DFT results

WNi4 (space group I4/m); HSE06 (remark: not checked against measurements; this method has a lower state, which isn't used); product ρλ of resistivity and mean free path (constant mean free path, along a) 15.9 ×10⁻¹⁶ Ω m²; product ρλ of resistivity and mean free path (constant mean free path, along c) 7.91 ×10⁻¹⁶ Ω m²; product ρλ of resistivity and mean free path (constant mean free path, averaged over directions) 11.9 ×10⁻¹⁶ Ω m²